DFT results

HSE06-D3(BJ)//r2SCAN+rVV10 predicts that the reaction Ti* + ZrCl4(g) → [1 Zr in Ti's place]* + TiCl4(g) at a top Ti atom (originally bonded to 5 O) on unmodified anatase TiO2(101) (periodic surface cell, 1.55 nm² in area) (remark: not checked against measurements) has a reaction energy of the conversion of 0.16 eV.
HSE06-D3(BJ)//r2SCAN+rVV10 predicts that the reaction Zr* + 2 Zn(CH3)2(g) → [2 Zn in Zr's place]* + Zr(CH3)4(g) at a top Zr atom (originally bonded to 6 O) on m-ZrO2(-111), clean surface (periodic surface cell, 1.33 nm² in area) (remark: not checked against measurements) has a reaction energy of the conversion of 4.77 eV.
RPBE//r2SCAN+rVV10 gives the reaction Ge* + TiCl4(g) → [1 Ti in Ge's place]* + GeCl4(g) at a top Ge atom (originally bonded to 5 O) on bare rutile GeO2(110) (1.43 nm² cell) (remark: not checked against measurements; sensitive to the slab's thickness) a reaction energy of the conversion of -0.50 eV.
HSE06-D3(BJ)//r2SCAN+rVV10 gives the reaction La* + SiF4(g) → [1 Si in La's place, with 1 F adsorbed]* + LaF3(g) at a top La atom (originally bonded to 6 O) on pristine hexagonal La2O3(0001) (periodic surface cell, 1.20 nm² in area) (remark: not checked against measurements) a reaction energy of the conversion of 0.79 eV.